A surface Zn atom (bonded to 3 O, and to O of the adsorbate; 1.6 Å below the adsorbate-free surface's top heavy atom) beside intact adsorbed MeOH on bare amorphous InGaZnO4 (coverage 0.86 per nm²) was studied in PBEsol ΔSCF on r2SCAN+rVV10 geometries (remark: its lab check passed, but had no case like this; one small patch, and a learned potential made the glass; its calibration, in a metal, may not carry over), where its binding energy E<sub>b</sub> of the zinc 2p3/2 level with respect to the vacuum level of the surface without adsorbates (calibrated to one measured line) equals 1027.35 eV.